CaPd2As2 (I4/mmm) by DFT-r2SCAN -> shear modulus of elasticity 30 GPa, Young's modulus 82 GPa
Er2OsCd (P4/mmm, No. 123) by r2SCAN+rVV10 -> shear modulus of elasticity 41 GPa, Young's modulus 106 GPa